ωB97X-D3(BJ) gives an intermediate minimum on the potential energy surface for the gas-phase ligand exchange Rh(C2H5)2Cl + Zn(C2H5)2 → Rh(C2H5)3 + Zn(C2H5)Cl (singlet, containing both reactant and product bonds, off the reaction pathway) a S − S(separated reactants) at 298 K and 1 bar of -211.7 J/(mol K), a r_Rh–Zn (extra reactant–reactant bond) of 2.55 angstrom, a Mayer bond order for the additional inter-reactant Rh-Zn bond of 0.15, a r_Rh–C (extra reactant–reactant bond) of 2.51 angstrom, a Mayer bond order for the additional inter-reactant Rh-C bond of 0.17 and a r_Rh–H (extra reactant–reactant bond) of 2.03 angstrom.
PBEsol (partly with r²SCAN force constants) + T-matrix and Boltzmann transport gives silicon-site tungsten (WSi) in 3C-silicon carbide (neutral charge state, spin magnetic moment 2 μB) (remark: the same calculation in r2SCAN missed its lab check; leaves out scattering by the defect's spin or reorientation; from a small supercell, whose images affect the defect strongly; the force constants are rough; sensitive to a small gap between the defect's levels) a lattice thermal conductivity at room temperature for a defect concentration of 1 × 10¹⁷ cm⁻³ of 479 W/m·K, a 300 K lattice thermal conductivity at a defect density of 1E18 cm-3 of 458 W/m·K, a lattice thermal conductivity at room temperature for a defect concentration of 1 × 10¹⁹ cm⁻³ of 361 W/m·K and a lattice contribution to the thermal conductivity at room temperature with 1 × 10²⁰ defects per cm³ of 162 W/m·K.
HISS predicts that the scandium–hydrogen complex (Sc_Hf–H_i) in ordered Hf0.5Zr0.5O2 (Pc, #7) (M_tot = 0 μ_B at q = 0, M_tot = 1 μ_B at q = -1) (remark: one charge is never the lowest (negative U); such values missed their lab check) has an E_rel (q = 0, from the q = -1 geometry) of 1.16 eV, a HR factor, q = 0, starting at the q = -1 geometry of 20, an effective vibrational energy ħΩ of the charge 0 state along the 0/-1 configuration coordinate of 51 meV and an effective vibrational energy ħΩ of the charge -1 state along the 0/-1 configuration coordinate of 47 meV.
PBEsol ΔSCF on r²SCAN+rVV10 geometries predicts that an O atom (bonded to C and Si) of intact adsorbed SiPh(OMe)3 on hydroxyl-covered monoclinic HfO2(-111) with OH densities of 2.3 nm⁻² (terminal) and 2.3 nm⁻² (bridging) (θ = 0.76 nm⁻²) (remark: not checked against measurements) has a core-level O 1s binding-energy shift (relative to O bonded to C and Si in gaseous SiPh(OMe)3, 1.42 and 1.63 Å from its heavy neighbours) of -1.24 eV.